DFT results

[PBEsol ΔSCF on r²SCAN geometries] aluminum nitride (AlN), Ga(Al)–Mg(Al) center, charge -1, atom: N with 2 Al at 1.83 Å, 1 Ga at 1.91 Å and 1 Mg at 2.01 Å, 1.9 Å from the defect (remark: such values missed their lab check): N 1s core-level shift (CLS) referenced to the ideal bulk crystal = -1.03 eV
[PBE0-D3(BJ)//ωB97X-D3(BJ)] gas-phase dissociative electron attachment e⁻ + GaMe2(hmds) → GaMe(hmds)⁻ + CH3, hmds: bis(trimethylsilyl)amido (remark: not checked against measurements): Eth (thermochemical, 0 K) = 1.66 eV